Calculated properties

1. Ni5Ga2Sb in I4/mmm: r2SCAN average atomic basin volume of nickel from Bader analysis 11.6 Å³, average atomic basin volume of gallium from Bader analysis 11.7 Å³, average atomic basin volume of antimony from Bader analysis 16.9 Å³
2. MnN3Sr2 in P-1, No. 2: r2SCAN average atomic basin volume of strontium from Bader analysis 17.3 Å³, average atomic basin volume of manganese from Bader analysis 8.4 Å³, average atomic basin volume of nitrogen from Bader analysis 16.5 Å³
3. Au7CaZn5 in Imm2, No. 44: r2SCAN average atomic basin volume of calcium from Bader analysis 13.0 Å³, average atomic basin volume of gold from Bader analysis 21.3 Å³, average atomic basin volume of zinc from Bader analysis 12.0 Å³
4. As2RhSr in Cmcm, No. 63: r2SCAN average atomic basin volume of strontium from Bader analysis 18.6 Å³, average atomic basin volume of rhodium from Bader analysis 19.5 Å³, average atomic basin volume of arsenic from Bader analysis 23.6 Å³
5. CoNbRh in Cmcm, No. 63: r2SCAN average atomic basin volume of niobium from Bader analysis 12.8 Å³, average atomic basin volume of cobalt from Bader analysis 11.9 Å³, average atomic basin volume of rhodium from Bader analysis 17.0 Å³
6. Co2Hf3Zn in P4/mmm, No. 123: r2SCAN average atomic basin volume of hafnium from Bader analysis 14.9 Å³, average atomic basin volume of cobalt from Bader analysis 18.0 Å³, average atomic basin volume of zinc from Bader analysis 18.5 Å³
7. inverse spinel Ga2MgO4 in P4_122, No. 91: r2SCAN average atomic basin volume of magnesium from Bader analysis 4.4 Å³, average atomic basin volume of gallium from Bader analysis 7.8 Å³, average atomic basin volume of oxygen from Bader analysis 12.7 Å³
8. Al2As2BaO7 in R32, No. 155: r2SCAN average atomic basin volume of barium from Bader analysis 26.0 Å³, average atomic basin volume of aluminum from Bader analysis 3.5 Å³, average atomic basin volume of arsenic from Bader analysis 20.0 Å³, average atomic basin volume of oxygen from Bader analysis 17.6 Å³